Calculated properties

crystal	symmetry	case	method	remark	calculated band gap Eg [eV]	experimental value
Bi4S3Te3	-	two-dimensional (2D) nanosheet, +1.6% in-plane biaxial strain	GGA-PBEsol	-	0.36	-
Mg2ZrGeO6	Pmm2	-	GGA-PBEsol	-	2.41	-
lead aluminum tantalum oxide (Pb2AlTaO6)	P4/mmm	-	mBJ	-	2.36	-
indium gallium aluminum antimonide (InGa3Al2Sb6)	Cm	under uniaxial strain of -0.8% in the [010] direction	HSE06@PBE	-	0.83	-
ThSn2O6	P-31m	-	HSE	-	5.02	-
TlGeN2	P6_3/mmc	-	GGA-PBE	-	0.00	-
tantalum tungsten silicide (TaWSi2)	R-3m	-	GGA-PBEsol	-	0.00	-
PbSi7	I-42m	-	r²SCAN	doubtful: the gap is so narrow that the bands may be crossed or inverted	0.14	-
wurtzite AlN	P6_3mc	ε_biax = +2.4% in the (11-20) plane	PBE0@PBE	-	5.87	unstrained AlN (2H, P63mc): band gap = 6.2 eV (300 K)
BaPbN2C2S2Cl2	Pm	-2.4% uniaxial strain along [010], other dimensions held	HSE06@PBE	-	3.87	-
LiBiTiSnO6	R3	under uniaxial strain of +0.75% in the [11-20] direction	HSEsol	-	3.46	-
molybdenum telluride (MoTe2)	-	two-dimensional (2D) nanosheet	HSE	-	1.74	-